Computed values

Crystal & Space group & Method & Result \\
\hline
ZnTa$_2$(P$_2$O$_7$)$_3$ & P2$_1$/c & r2SCAN & elastic constant (C46) 4.4 GPa \\
TaTe$_2$ & P6$_3$/mmc & r2SCAN+rVV10 & nearest neighbours (Ta–Te) 2.79 Å \\
Fe$_5$O$_3$F$_7$ & C2 & r2SCAN+U & mean Bader charge (Fe) 1.84 e; mean Bader charge (O) -1.21 e; mean Bader charge (F) -0.79 e \\
CaNi$_2$P$_2$ & P4/nmm & r2SCAN & interband ε2 (3 eV) 7.4; interband ε2 (5 eV) 8.4 \\
Mg$_5$PdIn$_2$Ga$_2$ & P4/mbm & r2SCAN & field gradient Vzz (Pd) -7.28 ×10²¹ V/m²; field gradient's asymmetry (Pd) 0.00; quadrupole coupling size (Pd) 116 MHz; highest NQR line (Pd) 34.9 MHz; field gradient Vzz (In) -6.59 ×10²¹ V/m²; field gradient's asymmetry (In) 0.37 \\
KSb3O4Br2 & Amm2 & r2SCAN & quadrupole coupling size (O) 5.11 MHz; highest NQR line (O) 1.52 MHz \\
WNi$_6$Cu & P4/mmm & r2SCAN & permittivity at 633 nm (ε1) -9.1; permittivity at 633 nm (ε2) 35 \\
Ni2Cu8Au & C2/m & r2SCAN & field gradient Vzz (Ni) -0.49 ×10²¹ V/m²; field gradient's asymmetry (Ni) 0.10; quadrupole coupling size (Ni) 1.93 MHz; highest NQR line (Ni) 0.966 MHz \\
KBa$_3$NpS$_6$ & R$\bar{3}$c & r2SCAN+rVV10 & mean Bader basin volume (K) 20.6 Å³; mean Bader basin volume (Ba) 27.4 Å³; mean Bader basin volume (Np) 17.7 Å³; mean Bader basin volume (S) 32.7 Å³ \\
CuPtCrO$_6$ & P$\bar{3}$1c & r2SCAN & volume 10.0 Å³/atom \\
CoSn(PO$_4$)$_2$ & P2$_1$/m & r2SCAN+U & mean Bader basin volume (Co) 9.8 Å³; mean Bader basin volume (Sn) 10.1 Å³; mean Bader basin volume (P) 2.8 Å³; mean Bader basin volume (O) 14.7 Å³ \\
Cu$_3$Fe$_2$(SeO$_3$)$_6$ & P2$_1$/c & r2SCAN+U shifted to the HSE06 gap & onset of direct absorption at 1 per μm 3.42 eV; computed onset above band gap 0.01 eV; onset of direct absorption at 10 per μm 3.48 eV; direct absorption at 589 nm 0.00 per μm; efficiency of an ideal solar cell 0.5 μm thick by direct absorption 1.5 % \\
Mg$_4$Ag$_3$Ga$_5$ & P$\bar{1}$ & r2SCAN & nearest neighbours (Ga–Ga) 2.55 Å; nearest neighbours (Ag–Ga) 2.61 Å; nearest neighbours (Mg–Ga) 2.79 Å; nearest neighbours (Mg–Ag) 2.81 Å \\
AgMgIrCl$_6$ & P$\bar{3}$1c & r2SCAN & mean Bader charge (Ag) 0.67 e; mean Bader charge (Mg) 1.73 e; mean Bader charge (Ir) 1.05 e; mean Bader charge (Cl) -0.58 e \\
CuAsS$_2$ & Pnma & r2SCAN+rVV10 & electron effective mass 0.45 m_e \\
Au$_5$In$_6$ & C2/m & r2SCAN & states at Fermi level with spin-orbit coupling 0.40 per eV per atom \\
NiGeSe & P2$_1$/c & r2SCAN & formation energy -0.33 eV/atom \\
Mg$_{30}$SnVO$_{32}$ & P4/mmm & r2SCAN+U & nearest neighbours (Mg–O) 1.95 Å; nearest neighbours (V–O) 2.14 Å; nearest neighbours (Sn–O) 2.30 Å \\
PbBi$_2$Po$_2$S$_2$ & R$\bar{3}$m & r2SCAN+rVV10 & electron effective mass 0.09 m_e \\
CsTi$_5$Se$_8$ & C2/m & r2SCAN & computed band gap 0.00 eV \\
Li$_2$PbIrO$_6$ & R3 & r2SCAN & distance to the next valence band of its spin 0.11 eV \\
IrPt$_2$Sb$_6$ & P$\bar{3}$1m & r2SCAN & permittivity at 633 nm (ε1) 21; permittivity at 633 nm (ε2) 32 \\
Hf$_2$Rh$_3$In & P4/mmm & r2SCAN & mean Bader basin volume (Hf) 12.8 Å³; mean Bader basin volume (Rh) 20.1 Å³; mean Bader basin volume (In) 16.4 Å³ \\
Tc$_3$Se$_4$I & P2$_1$/c & r2SCAN+rVV10 shifted to the HSE06 gap & computed onset above band gap 0.02 eV; onset of direct absorption at 10 per μm 2.00 eV; direct absorption at 589 nm 12 per μm; efficiency of an ideal solar cell 0.5 μm thick by direct absorption 31.5 % \\